DFT results

[DFT (PBE)] monoclinic Mo₄Re (space group C2/m), biaxially strained by +0.5% in the (001) plane: density of states within about 0.2 eV of the Fermi level = 0.827 states/eV per atom
[DFT (PBE)] θ-Ni₂Si: density of states within about 0.2 eV of the Fermi level = 0.581 states/eV per atom
[PW91] Ca3ZrCAs2 (space group P-6m2) (remark: doubtful): density of states within about 0.2 eV of the Fermi level = 0.427 states/eV per atom
[DFT-LDA] rhombohedral Co₃Au₃Sn₂ (space group R3m), at 4 gigapascals: density of states within about 0.2 eV of the Fermi level = 0.999 states/eV per atom, spin polarisation near the Fermi level = -48.18 %, largest spin moment on one atom = 1.368 μB
[DFT-LDA] NiAs-type CoAs: density of states within about 0.2 eV of the Fermi level = 0.597 states/eV per atom, mean Fermi velocity = 5.027 10⁵ m/s
[DFT (PBEsol)] CdSb (space group P4/mmm), on the lattice of InSb: density of states within about 0.2 eV of the Fermi level = 0.489 states/eV per atom
[r2SCAN meta-GGA] tetragonal LaNi₂Ge₂ (space group I4/mmm): density of states within about 0.2 eV of the Fermi level = 0.737 states/eV per atom
[DFT (PBEsol)] tetragonal NaTiAs (space group P4/nmm), at the lattice parameters of NaMnAs: density of states within about 0.2 eV of the Fermi level = 0.860 states/eV per atom
[DFT (PBE)] NaLiGe2 (space group Imm2): density of states within about 0.2 eV of the Fermi level = 0.105 states/eV per atom
[DFT (PBEsol)] orthorhombic LaZn₂Pt₃ (space group Cmmm), uniaxial [010] strain of +1.6% (remark: doubtful: the k-mesh, or the interpolation on it, may be too coarse): density of states within about 0.2 eV of the Fermi level = 0.522 states/eV per atom
[GFN1-xTB (tight binding)] trigonal NbWS₃Se (space group P3m1): density of states within about 0.2 eV of the Fermi level = 0.771 states/eV per atom
[revTPSS] orthorhombic Al₄TeSeP₂ (space group Fmm2), at 3 gigapascals: density of states within about 0.2 eV of the Fermi level = 0.328 states/eV per atom
[optB86b-vdW] tetragonal CdTiO₂Se (space group P4/mmm): density of states within about 0.2 eV of the Fermi level = 0.162 states/eV per atom
[DFT (PBEsol)] hexagonal LaRu₃Si₂ (space group P6/mmm), uniaxial [0001] strain of +1.5%: density of states within about 0.2 eV of the Fermi level = 0.921 states/eV per atom
[optB86b-vdW] tetragonal Sr₂FeNbO₆ (space group P4/mmm), biaxially strained by +4.5% in the (110) plane: density of states within about 0.2 eV of the Fermi level = 0.253 states/eV per atom, spin polarisation near the Fermi level = -50.19 %, largest spin moment on one atom = 3.348 μB
[DFT-LDA] 1T-RhTe₂ (space group P3̄m1): density of states within about 0.2 eV of the Fermi level = 0.545 states/eV per atom, mean Fermi velocity = 6.588 10⁵ m/s
[AM05] orthorhombic ordered Cd₀.₇₅Zn₀.₂₅Te (space group Cmmm): density of states within about 0.2 eV of the Fermi level = 0.299 states/eV per atom
[WC] cubic Ni₂AgSn (space group Fm3̄m), uniaxial [111] strain of +3%: density of states within about 0.2 eV of the Fermi level = 0.553 states/eV per atom, mean Fermi velocity = 6.250 10⁵ m/s
[revPBE] monoclinic TiCoNi₂Al₄ (space group Pm), at the lattice parameters of TiCoNi₂Si₄: density of states within about 0.2 eV of the Fermi level = 0.564 states/eV per atom
[DFT (PBEsol)] SiPb (space group P63mc), at 2 GPa: density of states within about 0.2 eV of the Fermi level = 0.076 states/eV per atom
[DFT (PBEsol)] rhombohedral Co₂Ni₂Cu (space group R3m): density of states within about 0.2 eV of the Fermi level = 1.038 states/eV per atom, spin polarisation near the Fermi level = -67.82 %, largest spin moment on one atom = 1.582 μB
[r2SCAN meta-GGA] monoclinic ordered Si₀.₅Sn₀.₅ (space group C2/c): density of states within about 0.2 eV of the Fermi level = 0.196 states/eV per atom
[DFT (PBE)] B2 NiMn (space group Pm-3m), +2% biaxial strain in the (001) plane, other dimensions held: density of states within about 0.2 eV of the Fermi level = 0.739 states/eV per atom, mean Fermi velocity = 3.777 10⁵ m/s, spin polarisation near the Fermi level = -51.55 %, largest spin moment on one atom = 3.611 μB, energy relative to the unstrained cell = 8.521 meV/atom, mean in-plane stress, positive in tension = 5.486 GPa
[DFT (PBE)] ZrCu (space group Pm-3m): density of states within about 0.2 eV of the Fermi level = 1.413 states/eV per atom, mean Fermi velocity = 2.917 10⁵ m/s
[DFT-LDA] tetragonal MnFeNi₆ (space group P4/mmm): density of states within about 0.2 eV of the Fermi level = 0.887 states/eV per atom, spin polarisation near the Fermi level = -18.12 %, largest spin moment on one atom = 2.963 μB
[r2SCAN meta-GGA] tetragonal Cs₂AuPI₆ (space group P4/mmm) (remark: doubtful: the k-mesh, or the interpolation on it, may be too coarse): density of states within about 0.2 eV of the Fermi level = 0.147 states/eV per atom
[DFT-LDA] MnP-type NiSi (space group Pnma), at 20 GPa: density of states within about 0.2 eV of the Fermi level = 0.214 states/eV per atom
[DFT-LDA] trigonal TaWN₂ (space group P3m1), uniaxial [0001] strain of +1%: density of states within about 0.2 eV of the Fermi level = 0.755 states/eV per atom, mean Fermi velocity = 2.753 10⁵ m/s, energy relative to the unstrained cell = 1.334 meV/atom, uniaxial stress, positive in tension = 3.157 GPa
[DFT (PBE)] orthorhombic ZrWSi₄ (space group Amm2), at the lattice parameters of TiWSi₄: density of states within about 0.2 eV of the Fermi level = 0.433 states/eV per atom
[DFT (PBEsol)] rhombohedral Co₃PtSi₄ (space group R3), uniaxial [0001] strain of -1%: density of states within about 0.2 eV of the Fermi level = 0.442 states/eV per atom
[DFT (PBEsol)] dhcp Co (space group P63/mmc): density of states within about 0.2 eV of the Fermi level = 0.899 states/eV per atom, mean Fermi velocity = 3.250 10⁵ m/s, spin polarisation near the Fermi level = -65.09 %, largest spin moment on one atom = 1.612 μB; vs expt.: Co (phase not stated): ordered moment = 1.71 μB (for Co, spin moment, 3d plus 4s, neutron diffraction)
[DFT (PBEsol)] hexagonal YFe₅ (space group P6/mmm), biaxially strained by -3% in the (0001) plane: density of states within about 0.2 eV of the Fermi level = 0.880 states/eV per atom, spin polarisation near the Fermi level = 3.08 %, largest spin moment on one atom = 1.880 μB, mean in-plane stress, positive in tension = -9.623 GPa